Calculated properties

monoclinic La2RhCu2 [C2/m, #12] by r2SCAN → electrons per atom (filled shells, La 5d) 2.2, band centre from the Fermi level (filled shells, La 5d) -2.13 eV, electrons per atom (filled shells, La 4f) 0.2, band centre from the Fermi level (filled shells, La 4f) -1.91 eV, electrons per atom (filled shells, Rh 4d) 8.4, band centre from the Fermi level (filled shells, Rh 4d) -2.34 eV
B2 RhGa [Pm-3m, #221] by r2SCAN → electrons per atom (filled shells, Rh 4d) 8.4, band centre from the Fermi level (filled shells, Rh 4d) -3.32 eV, electrons per atom (filled shells, Ga 4s) 1.0, band centre from the Fermi level (filled shells, Ga 4s) -8.35 eV, electrons per atom (filled shells, Ga 4p) 2.0, band centre from the Fermi level (filled shells, Ga 4p) -5.02 eV
tetragonal TiPtGa2 [P4/mmm, #123] by r2SCAN → electrons per atom (filled shells, Ga 4p) 2.3, band centre from the Fermi level (filled shells, Ga 4p) -4.13 eV
Fe2PdPt [Cmmm] by r2SCAN → electrons per atom (filled shells, Fe 3d) 6.5, band centre from the Fermi level (filled shells, Fe 3d) -3.26 eV, electrons per atom (filled shells, Pd 4d) 9.3, band centre from the Fermi level (filled shells, Pd 4d) -3.49 eV, electrons per atom (filled shells, Pt 5d) 9.0, band centre from the Fermi level (filled shells, Pt 5d) -3.83 eV